Computed values

gas-phase dissociative ionization e⁻ + SiMe2F(NHSiMe3) → SiMe2F + NHSiMe3⁺ (rearranged) + 2 e⁻ by CCSD(T)//ωB97X-D3(BJ) (remark: not checked against measurements) → thermochemical threshold at 0 K 10.89 eV
interstitial F at the metastable form of the coincidence interface of tetragonal MoSi2(110) with O-terminated α-quartz SiO2(0001), 1.59 nm² of interface per solute atom, surface cell ratio 9:7, relative rotation 19°, residual SiO2 strain 4.4% / 4% by GGA-PBEsol (remark: the same calculation in r2SCAN missed its lab check; an idealized interface, with no sites tried inside the SiO2; the partner has distorted; the clean interface may be only metastable; the conductor would break within itself first; the fracture surfaces are metastable; the bare oxygen-rich face may have a lower form) → Rice-Wang change in work of separation per solute atom, solute on the MoSi2 fracture surface (negative if embrittling) -0.34 eV
Pbcn Hf0.5Zr0.5O2 (111) slab in vacuum (5 cation layers), orientation referred to a 4.9 Å × 5.7 Å × 5.2 Å cell, cation planes alternately Hf and Zr, 2 surface O replaced 1:1 with NH per 48 Å² on each face by r2SCAN+rVV10 (remark: not checked against measurements; it may have no barrier to the lower form; sensitive to the arrangement of H; only metastable; the k-mesh can miss a band edge) → higher of the two faces' vacuum levels minus the valence band edge energy 5.79 eV, ionisation energy on the lower-vacuum-level side 5.66 eV, higher-vacuum-level-side electron affinity 2.03 eV, electron affinity Eea of the termination with the lower vacuum energy 1.90 eV, calculated E_gap (counting any surface states) 3.8 eV
single V atom on free-standing monolayer 1H-WS2 with one S of the top layer substituted by O by RPBE on r2SCAN+rVV10 geometries (remark: not checked against measurements; assumes that the spin changes freely) → out-of-plane diffusion barrier across the sheet from the top side, from the landing site 3.34 eV, permeation barrier through the sheet from the lower side, relative to the adsorption site where the atom lands 3.34 eV
monoclinic ZrO2, carbon-on-oxygen substitution complexed with a tantalum-on-zirconium substitution, charge 0, spin 1/2, on the O site with 4 Zr at a mean 2.21 Å, about C1 symmetry, nucleus: Ta with 6 O at 1.95 to 2.28 Å and 1 C at 2.04 Å, part of the defect, 2.04 Å from the atom with the most spin by r2SCAN on HSE06 geometries (remark: this charge is never the stable one) → Voronoi spin population of the atom -0.009 electrons
silanol-terminated SiO2 (α-cristobalite, (101) face) with 4.9 single ≡Si–OH sites per nm², B atom (in a molecule with no bond to the surface; bonded to 3 N) of intact adsorbed B(NMe2)3, adsorbate coverage of 0.61 per nm² by r2SCAN+rVV10 → smallest bond length d(B–N) 1.44 Å, maximum bond distance r_max(B–N) 1.46 Å, z coordinate relative to the highest non-hydrogen atom of the slab without adsorbate 2.4 Å
a bilayer of WSSe (Se-W-S from the bottom) on WSSe (S-W-Se from the bottom) midway between AbA BcB and AbA CaC stacking, at -4% biaxial strain, sites lettered from the bottom, anions in capitals by r2SCAN+rVV10 (remark: not checked against measurements) → energy relative to AbA BcB stacking 10.54 meV per unit cell, vertical distance between the nearest atomic planes of adjacent layers 3.467 Å
β-phase Ga2O3(010) surface after hydroxylation, with areal densities of 5.8 nm⁻² for terminal OH and 5.8 nm⁻² for bridging OH, reaction O-GaCl2* + H2O → O-GaCl(OH)* + HCl (co-reactant's ligand exchange; following O-H* + GaCl3 → O-GaCl2* + HCl; the grafted Ga is bonded to one O and two OH of the surface), 1.37 nm² supercell by transition-state theory on RPBE//r2SCAN+rVV10 (remark: r2SCAN+rVV10 missed its lab check on barriers; the barrier may be largely the molecule's release from another site; the saddle may be that of another motion) → log10 of the rate in s⁻¹ per unoccupied site for gas-phase reactant at 1 Torr crossing the barrier at 100 °C -10.6, log10 of the rate in s⁻¹ per unoccupied site for gas-phase reactant at 1 Torr crossing the barrier at 200 °C -8.1, log10 of the rate in s⁻¹ per unoccupied site for gas-phase reactant at 1 Torr crossing the barrier at 300 °C -6.5, log10 of the rate in s⁻¹ per unoccupied site for gas-phase reactant at 1 Torr crossing the barrier at 400 °C -5.3
(100)-oriented Si0.5Ge0.5 in the 2×1 dimer reconstruction with one chemisorbed H at every dimer atom, B atom (in BCl2; bonded to 2 Cl, and to Si of the surface) of the adsorbed product of the step Si-H* + BCl3 → Si-BCl2* + HCl, adsorbate coverage of 0.82 per nm² by PBEsol ΔSCF on r2SCAN+rVV10 geometries (remark: its lab check passed, but had no case like this; one random arrangement of the alloy; the product may have lower forms; less sure, as electrons probably drifted into a level that the hole pulls down) → BE(B 1s) relative to E_vac of the surface prior to adsorption (single-line experimental calibration) 195.77 eV
MoC in P-6m2, no. 187, silver diffusing by the vacancy mechanism, substitutional on the Mo site, paired with V_Mo by r²SCAN (remark: not checked against measurements) → Eb(solute–vacancy), with Eb > 0 for attraction 1.00 eV
Au substituting for Ta in amorphous Ta39Al14N47, avg. over sites by r²SCAN (remark: not checked against measurements; a learned potential made the glass; some hops don't start from their lowest state; sites were chosen for an easy hop of the host's atom) → energy barrier for hopping into an adjacent Ta vacancy 0.62 eV
F/H-terminated GaN(10-10) (one F per surface Ga, one H per surface N), etch step *Ga + *NH + HCl(g) + H2O(g) → *Ga-Cl + *NH-H + H2O(g) (HCl splitting its H-Cl bond over Ga and NH, with H2O as the proton's relay), cell area 0.99 nm² by transition-state theory on HSE06-D3(BJ)//r2SCAN+rVV10 (remark: not checked against measurements; a barrierless path may exist; the products lie above the transition state) → log10 of the elementary-step rate constant in s⁻¹ from the adsorbed state at T = 25 °C -21.8, log10 of the elementary-step rate constant in s⁻¹ from the adsorbed state at T = 250 °C -8.1, log10 of the elementary-step rate constant in s⁻¹ from the adsorbed state at T = 600 °C -1.0
unfunctionalized AlN(10-10), ordered monolayer of the phosphonic acid C7H9O3P (R-PO(OH)2 → RPO3H* + H*, R = benzyl, H* on a surface anion) by optB88-vdW on rev-vdW-DF2 geometries (remark: this kind of calculation missed its lab check; at one density or more, protons moved, so the layer isn't quite the equation's product; at one density or more, the molecules pull a cation off the surface, and may etch it) → surface density that minimises the energy per adsorbed molecule (2.59, 3.24 and 4.32 compared) 2.59 molecules/nm²
single PtSe2 sheet on a polar monolayer In2Te3 substrate of the α-In2Se3 structure type, commensurate 2×2/√3×√3 heterobilayer, twist angle 30°, strain applied to the polar layer, whose dipole points away from PtSe2 on its 6-fold coordinated face by optB86b-vdW (remark: not checked against measurements) → CBO (PtSe2 CBM minus polar-layer CBM) 0.557 eV, PtSe2 CBM referenced to the vacuum level on the polar-layer side -3.547 eV
amorphous In-Ga-Zn-O (In:Ga:Zn = 2:1:2), H atom (neighbours In at 1.84 Å (which has 5 O), Zn at 2.12 Å (4 O), In at 2.30 Å (4 O); nearest O at 2.45 and 2.53 Å) at an O vacancy with one H 2.1 Å away (charge -1; as H on metal; the missing O was bonded to 3 In and 1 Zn; the metals nearest to the vacant site are Zn at 1.7 Å, In at 1.7 Å, In at 2.1 Å, In at 2.6 Å and Zn at 3.6 Å) by LAK on r2SCAN geometries (remark: such values missed their lab check, which had only other elements; a learned potential made the glass; it may ionize in a larger cell; metals trap two of the electrons, and in HSE06 such forms are almost never as stable as charge +1) → ²H quadrupole coupling C_Q (eQV_zz/h) 0.041 MHz, quadrupole asymmetry parameter η 0.56
ZnGaInO4 in P2/m, no. 10, nitrogen-on-oxygen substitution complexed with a tin-on-indium substitution, ordered cations, In site: 6 O, ⟨d⟩ = 2.19 Å, O site: 1 Ga + 3 In, ⟨d⟩ = 2.15 Å, M = 1 μB (q = +1) and 0 μB (q = 0) by DD-r2SCAN + one-dimensional multiphonon theory with HSE06 coupling (remark: the pair isn't bound at some charges; such values missed their lab check badly, and real capture can be far faster) → hole capture cross section by direct multiphonon emission at room temperature for the defect in charge state 0 5.6e-16 cm²
the reaction CoCl2* + Si* → CoCl* + SiCl* on Co/Si-terminated CoSi(100) precovered with 13.7 Si per nm², 1.17 nm² cell by r2SCAN+rVV10//rev-vdW-DF2 (remark: the same calculation in rev-vdW-DF2 missed its lab check on clean surfaces' barriers; the surface itself rearranges; the layer rearranges into a higher form than its reference, and a lower one may exist; the barrier may be too high, as the path starts above the reactants' lowest state; a lower path, on which other bonds change too, may exist; the path may rise further; the barrier may be too low, as DFT didn't follow the whole path; only an estimate, as no saddle converged; the slab's lower magnetic state isn't used) → Ea,rev (from separately adsorbed products) 2.46 eV
Nb4N3 in I4/mmm, no. 139, nickel diffusing by the vacancy mechanism, substitutional on the Nb site, paired with V_Nb by r²SCAN (remark: not checked against measurements) → Eb(solute–vacancy), with Eb > 0 for attraction 0.39 eV
Ru in P63/mmc, adsorbed atomic I on the (0001) surface, unreconstructed, with the A step (close-packed, with a square microfacet), on the vicinal (01-19) surface with terraces 10.5 Å wide on average, between A and B steps in turn, one I per 8.1 Å of step, with I at the step, bonded to 2 Ru of the step's edge, 2 Ru of the step's foot and 1 Ru of the terrace by GGA-PBEsol → Δz above the unrelaxed step-edge atoms 0.23 Å, lateral offset from the unrelaxed step edge toward the lower terrace 2.18 Å, closest I-Ru contact 2.73 Å
MgF2 (110), ligand transfer F* + SnCl4 → Cl* + SnFCl3, which hands Cl to a top Mg atom (originally bonded to 5 F), 1.58 nm² supercell by HSE06-D3(BJ)//r2SCAN+rVV10 (remark: not checked against measurements) → adsorption energy of the reactant in the initial state, negative when bound -1.29 eV, energy of the adsorbed products relative to the separated reactants, before desorption -0.89 eV, energy of reaction from isolated reactants to desorbed products, with the surface in its most stable structure found 1.15 eV
sapphire (Al2O3), yttrium-on-aluminum substitution complexed with a zirconium-on-aluminum substitution, charge -1, spin 1, about C1 symmetry, nucleus: Zr with 6 O at 2.09 to 2.22 Å, part of the defect and with the most spin by HSE (remark: hardly checked against measurements for such a metal; the orbital term is left out, and may be large; the isotropic part lacks core polarization) → axial hyperfine parameter b of ⁹¹Zr (defined by A∥ = a + 2b) -11.6 MHz
nitrogen substituting for oxygen together with added hydrogen near the amorphous Al2O3/amorphous InGa3Zn2O8 interface, in the amorphous InGa3Zn2O8, 0.2 Å away from interface 1 by HSE (remark: one site in one model; includes a wider rearrangement of the stack; the passivant doesn't stay bonded at the defect; not checked against measurements) → binding energy of H relative to a free H atom (positive if bound), charge state +2 before and after binding 3.16 eV
the reaction Ni(iPr-amd)2(g) + 3 AlH3(N(CH3)3)(g) → NiAl3(s) + 2 CH3CH(CH3)NC(CH3)NC(CH3)CH3(g) + 3 N(CH3)3(g) + 11/2 H2(g), iPr-amd: N,N'-diisopropylacetamidinate by ωB97M(2) with measured sublimation enthalpies and rev-vdW-DF2's formation energy of the solid (remark: the same calculation in ωB97M-V missed its lab check) → heat of reaction at 298 K (ΔH) -0.24 eV
gas-phase dissociative electron attachment e⁻ + Ti(OMe)4(NHMe2) → Ti(OMe)3(NHMe2) + OCH3⁻ by PBE0-D3(BJ)//ωB97X-D3(BJ) (remark: not checked against measurements) → thermochemical threshold at 0 K 2.29 eV